(100)-oriented Fe<sub>2</sub>NiAs surface [I4/mmm], t<sub>film</sub> = 7.0 Å
functional: hybrid DFT (HSE06)
theoretical VBM–CBM gap: 0.00 eV

Rb4TeSSe4 [Cm]
functional: PBE0
theoretical VBM–CBM gap: 2.46 eV

La2AuGe, (110) film, about 10 Å thick (on the ordered crystal's own axes), with Lu for the outermost La
functional: HSEsol
theoretical VBM–CBM gap: 0.00 eV

KNa<sub>2</sub>Ga<sub>3</sub>Te<sub>6</sub> [C2/m]
functional: DFT (r2SCAN)
theoretical VBM–CBM gap: 0.00 eV

(11-20)-oriented Ba<sub>4</sub>Rh<sub>2</sub>AuZn surface [P-6m2], t<sub>film</sub> = 11.3 Å
functional: hybrid DFT (HSE06)
theoretical VBM–CBM gap: 0.00 eV

NbNi3 [P63/mmc], (0001) surface, 6.4 Å film
functional: r²SCAN+rVV10
theoretical VBM–CBM gap: 0.00 eV

(10-10)-oriented CoPt surface [P-3m1], t<sub>film</sub> = 6.9 Å
functional: DFT (PBEsol)
theoretical VBM–CBM gap: 0.00 eV
measured: bulk CoPt (P4/mmm): band gap 0 eV (metallic, no gap)

Fe<sub>4</sub>Pt<sub>3</sub>Pd [P-1]
functional: hybrid DFT (HSE06)
theoretical VBM–CBM gap: 0.00 eV

Li<sub>3</sub>Ca<sub>2</sub>Sc<sub>3</sub> [Amm2]
functional: hybrid DFT (HSE06)
theoretical VBM–CBM gap: 0.00 eV

VNiGa [P-6m2], (11-20) surface, 8.1 Å film
functional: HSE03
theoretical VBM–CBM gap: 0.00 eV

Li<sub>4</sub>Ba<sub>2</sub>AsP<sub>3</sub> [Amm2]
functional: hybrid DFT (HSE06)
theoretical VBM–CBM gap: 0.85 eV

ZrAgAl, (001)-cut slab, about 11 Å thick, orientation given in the ordered crystal's axes, with gold in place of the outermost silver
functional: hybrid DFT (HSE06)
theoretical VBM–CBM gap: 0.00 eV

CuGaS2 [C2/m]
functional: hybrid DFT (HSE06)
theoretical VBM–CBM gap: 1.51 eV
measured: CuGaS2 (chalcopyrite, I-42d): band gap 2.43 eV (direct)

CdZn<sub>3</sub>STe<sub>3</sub> [Amm2]
functional: DFT (r2SCAN)
theoretical VBM–CBM gap: 1.22 eV

AgAuCuSn, (010)-cut slab, film thickness ~9 Å, plane indexed on the ordered lattice
functional: hybrid DFT (HSE06)
theoretical VBM–CBM gap: 0.00 eV

VSiTe [P4/nmm], ultrathin sheet, thickness of 2 layers
functional: WC
theoretical VBM–CBM gap: 0.00 eV

BaCuGa3 [I4mm], (100) surface, 6.6 Å film
functional: hybrid DFT (HSE06)
theoretical VBM–CBM gap: 0.00 eV

BaMg3 [Fm-3m], (110) surface, 22.0 Å film
functional: N12-SX
theoretical VBM–CBM gap: 0.00 eV

(010)-oriented Sc<sub>4</sub>CN surface [C2/m], t<sub>film</sub> = 9.7 Å
functional: r²SCAN+D3(BJ)
theoretical VBM–CBM gap: 0.00 eV

(100)-oriented YZnSn<sub>2</sub> surface [P4/nmm], t<sub>film</sub> = 8.6 Å
functional: HSEsol
theoretical VBM–CBM gap: 0.00 eV

Zr<sub>4</sub>NbC<sub>4</sub>, (001)-cut slab, about 9 Å thick, orientation given in the ordered crystal's axes, with silicon in place of the outermost carbon
functional: HSEsol
theoretical VBM–CBM gap: 0.00 eV

Nb<sub>2</sub>W<sub>3</sub>Mo<sub>4</sub> [P-3m1]
functional: hybrid DFT (HSE06)
theoretical VBM–CBM gap: 0.00 eV

Sc2Zr3Ni2 [C2/m]
functional: hybrid DFT (HSE06)
theoretical VBM–CBM gap: 0.00 eV

Pt<sub>3</sub>AgCu<sub>4</sub> [Pmm2]
functional: DFT (PBEsol)
theoretical VBM–CBM gap: 0.00 eV

Pt<sub>4</sub>ZnAl<sub>3</sub> [I4/mmm]
functional: vdW-DF3-opt1
theoretical VBM–CBM gap: 0.00 eV

SiSn [Pnnm], (100) surface, 12.0 Å film, hydrogen-capped
functional: HSEsol
theoretical VBM–CBM gap: 1.73 eV

(110)-oriented SrCa<sub>2</sub>Al surface [P4/mmm], t<sub>film</sub> = 5.3 Å
functional: DFT (PBEsol)
theoretical VBM–CBM gap: 0.00 eV

(11-20)-oriented Cd<sub>2</sub>Zn<sub>2</sub>S<sub>3</sub>Te surface [R3m], t<sub>film</sub> = 6.1 Å
functional: WC
theoretical VBM–CBM gap: 1.99 eV

(101)-oriented Ta<sub>5</sub>Mo<sub>4</sub>Ni surface [P4/mmm], t<sub>film</sub> = 9.4 Å
functional: vdW-DF-cx
theoretical VBM–CBM gap: 0.00 eV

(010)-oriented SrMg<sub>5</sub>In<sub>2</sub> surface [Immm], t<sub>film</sub> = 4.3 Å
functional: hybrid DFT (HSE06)
theoretical VBM–CBM gap: 0.00 eV

CrPd<sub>2</sub>O<sub>6</sub> [C2/m], ultrathin sheet, number of layers: 1
functional: N12
theoretical VBM–CBM gap: 0.00 eV

HfCu<sub>2</sub> [I4/mmm]
functional: DFT (PBEsol)
theoretical VBM–CBM gap: 0.00 eV